According to r2SCAN meta-GGA, Pt₄Y₁₁Zn₉ (Cmmm) has a formation energy from the elements of -0.69 eV per atom.
According to r2SCAN meta-GGA, CuPdSe4 (P2/c) has a ρλ along the worst axis of 24.0 ×10⁻¹⁶ Ω m².
At the r2SCAN meta-GGA level, Al₂AuBa (Cmcm) shows a CIELAB lightness L* of 73, a color coordinate a* of 2, a color parameter b* of 3 and a CIELAB chroma C* of 4.
At the r2SCAN+rVV10 level, the Mössbauer signal from 119Sn nuclei in BiLaSn (Cmcm) shows a δ_IS (Sn, rel. to CaSnO₃ or SnO₂) of 2.12 mm/s, a Mössbauer quadrupole splitting of tin of 1.37 mm/s, a principal EFG component V_zz at the Sn site of -16.2 ×10²¹ V/m² and an EFG asymmetry parameter η at the Sn site of 0.38.
According to r2SCAN meta-GGA, BaAgAuSn2 (I-4m2) has a λ at the reflectance dip of 730 nm and a reflectivity at the bottom of the spectral dip of 42 %.
According to r2SCAN meta-GGA, PtTa₂Ti₂ (I4/mmm) has a Ti 3d partial density of states at the Fermi level per eV per Ti atom of 0.79, a Ta 5d partial density of states at the Fermi level per eV per Ta atom of 0.82 and a Pt 5d partial density of states at the Fermi level per eV per Pt atom of 0.19.
At the r2SCAN meta-GGA level, Ag₃La₄Pt (Pmm2) shows an average Bader volume of La of 25.3 Å^3, an average Bader volume of Pt of 31.6 Å^3 and an average Bader volume of Ag of 30.2 Å^3.
At the r2SCAN meta-GGA level, In₃Pd₂Y₂ (C2/m) shows a real relative permittivity (n² − k²) at 633 nm of -3.9 and an imaginary permittivity ε″ at 633 nm of 15.
At the r2SCAN meta-GGA level, CuPtRh (P3m1) shows a σ_abs/V for a small spherical nanoparticle in water at λ = 400–700 nm of 12 μm²/μm³ and a σ_abs/V for a small spherical nanoparticle in water at λ = 700–1350 nm of 2.4 μm²/μm³.
At the r2SCAN meta-GGA level, La2Fe2In (Immm) shows an average Bader volume of La of 24.9 Å^3, an average Bader volume of Fe of 21.3 Å^3 and an average Bader volume of In of 28.8 Å^3.
At the r2SCAN meta-GGA level, Co₄Ir₃Rh (C2/m) shows a formation energy from the elements of 0.07 eV per atom.
At the r2SCAN meta-GGA level, HfTiCSe (P-6m2) shows a Hf 5d orbital occupancy per atom of 3.0, a Ti 3d orbital occupancy per atom of 2.8, an E_F-referenced center of mass of the occupied Ti 3d partial DOS of -2.90 eV, a C 2p orbital occupancy per atom of 3.4, an E_F-referenced center of mass of the occupied C 2p partial DOS of -3.75 eV and a Se 4p orbital occupancy per atom of 4.6.